Computed values

Q: What does r2SCAN+D4 give for monoclinic SbBr$_2$ [C2/m, No. 12]?
A: The frequency of ¹²¹Sb's highest NQR line is 164.6 MHz.